Simulation summary

Mg3BN3 (space group P63/mmc), -1.5% biaxial strain in the (0001) plane
functional: rVV10
remark: without LO-TO splitting
highest Γ-point phonon frequency: 1803 cm-1

ordered Ga0.5In0.5As0.5Sb0.5 (space group #156), under biaxial strain of +1.5% in the (11-20) plane
functional: r2SCAN
strain along the (11-20) plane normal: -0.929 %